* a-SiBCN (8 at.% H, Si28B24N54C8H10 supercell), reaction B-C + HF → B-F + H-C of one molecule with one B-C bond, at one 1.78 Å bond picked as typical, with the attacked B bonded to 3 N and 1 C, and the leaving C to 3 B and 1 Si at angles of 81°, 94° and 122° to the bond, before the molecule comes: r2SCAN+rVV10 (remark: the glass is a bond-switching model) Bader charge of the attacked B 2.08 e, Bader charge of the leaving C -2.56 e
* Si28B6P4O75 model of BPSG with three B and two P for every 14 Si, reaction B-O + H2O → B-OH + H-O of one molecule with one B-O bond, at one 1.36 Å bond picked for a low product, with the attacked B bonded to 3 O, and the leaving O to 1 B and 1 Si at an angle of 149° to the bond, before the molecule comes: r2SCAN+rVV10 (remark: the glass is a bond-switching model) Bader charge of the attacked B 2.44 e, Bader charge of the leaving O -1.63 e